First-principles data

With r2SCAN, we obtain for Hf$_{3}$Zr$_{2}$Ni$_{2}$ (#12) a density of 10.33 g/cc, a signed distance to the hull of all other phases (positive above) of 33 meV atom⁻¹, a cohesive energy of 5.95 eV atom⁻¹ and a density of states at the Fermi level of 0.80 per eV per atom.